Calculated properties

tetragonal Ni<sub>12</sub>Pt<sub>3</sub>Zn [P4/mmm] by DFT-r2SCAN → ρ × λ (worst axis) 14.6 ×10⁻¹⁶ Ω m², current spin polarisation P 49 %
orthorhombic ZrNb<sub>3</sub>C<sub>4</sub> [Cmmm] by DFT-r2SCAN → ρ × λ (worst axis) 10.7 ×10⁻¹⁶ Ω m²
tetragonal Ca<sub>2</sub>Pt<sub>4</sub>ZnSn<sub>3</sub> [P-4m2] by DFT-r2SCAN → ρ × λ (worst axis) 32.4 ×10⁻¹⁶ Ω m²
orthorhombic Ti<sub>5</sub>Nb<sub>5</sub>Sn<sub>6</sub> [Amm2] by DFT-r2SCAN → ρ × λ (worst axis) 80.7 ×10⁻¹⁶ Ω m²
monoclinic Sc<sub>2</sub>PdO [C2/m] by DFT-r2SCAN → ρ × λ (worst axis) 34.0 ×10⁻¹⁶ Ω m²
rhombohedral Mn<sub>2</sub>NiCuSb<sub>2</sub> [R3m] by DFT-r2SCAN → ρ × λ (worst axis) 22.8 ×10⁻¹⁶ Ω m², current spin polarisation P 100 %
hexagonal V<sub>4</sub>GaAlN<sub>2</sub> [P-6m2] by DFT-r2SCAN → ρ × λ (worst axis) 50.4 ×10⁻¹⁶ Ω m²
trigonal TaMn<sub>3</sub> [P3m1] by DFT-r2SCAN → ρ × λ (worst axis) 49.2 ×10⁻¹⁶ Ω m²
tetragonal LiPaAsO [P4/nmm] by DFT-r2SCAN → ρ × λ (worst axis) 78.6 ×10⁻¹⁶ Ω m², current spin polarisation P 86 %
hexagonal CaMgRh [P-62m] by DFT-r2SCAN → ρ × λ (worst axis) 23.5 ×10⁻¹⁶ Ω m²
orthorhombic Zr<sub>3</sub>CoC [Cmcm] by DFT-r2SCAN → ρ × λ (worst axis) 35.8 ×10⁻¹⁶ Ω m²
orthorhombic Rh<sub>3</sub>SnBi<sub>2</sub> [Cmcm] by DFT-r2SCAN → ρ × λ (worst axis) 15.4 ×10⁻¹⁶ Ω m²
tetragonal MnPd<sub>6</sub>Zn [P4/mmm] by DFT-r2SCAN → ρ × λ (worst axis) 15.0 ×10⁻¹⁶ Ω m²
orthorhombic HfPd<sub>2</sub>Ga<sub>2</sub> [Pmmn] by DFT-r2SCAN → ρ × λ (worst axis) 39.4 ×10⁻¹⁶ Ω m²
Zr4CoNiAs2 [Pm] by DFT-r2SCAN → ρ × λ (worst axis) 39.5 ×10⁻¹⁶ Ω m²
monoclinic Sr<sub>3</sub>TcO<sub>6</sub> [P2<sub>1</sub>/c] by DFT-r2SCAN → ρ × λ (worst axis) 198 ×10⁻¹⁶ Ω m², current spin polarisation P 100 %
monoclinic Na<sub>2</sub>LiPt<sub>2</sub>O<sub>6</sub> [C2/m] by DFT-r2SCAN → ρ × λ (worst axis) 172 ×10⁻¹⁶ Ω m², current spin polarisation P -84 %
hexagonal MgPdAg [P6<sub>3</sub>/mmc] by DFT-r2SCAN → ρ × λ (worst axis) 9.90 ×10⁻¹⁶ Ω m²
tetragonal V<sub>5</sub>W<sub>4</sub>Al [P4/mmm] by DFT-r2SCAN → ρ × λ (worst axis) 62.4 ×10⁻¹⁶ Ω m²
tetragonal Ir<sub>5</sub>In<sub>2</sub>Sn<sub>5</sub> [I4mm] by DFT-r2SCAN → ρ × λ (worst axis) 24.5 ×10⁻¹⁶ Ω m²
monoclinic Zr<sub>4</sub>Ti<sub>2</sub>In<sub>3</sub>N<sub>3</sub> [C2/c] by DFT-r2SCAN → ρ × λ (worst axis) 23.8 ×10⁻¹⁶ Ω m²
orthorhombic LaCeVN<sub>4</sub> [Cmcm] by DFT-r2SCAN → ρ × λ (worst axis) 154 ×10⁻¹⁶ Ω m²
tetragonal Sc<sub>2</sub>Ru<sub>5</sub>ZnSi<sub>2</sub> [P4/mbm] by DFT-r2SCAN → ρ × λ (worst axis) 26.6 ×10⁻¹⁶ Ω m², current spin polarisation P 9 %
tetragonal FePd<sub>5</sub>Ag<sub>2</sub> [I4/mmm] by DFT-r2SCAN → ρ × λ (worst axis) 50.4 ×10⁻¹⁶ Ω m²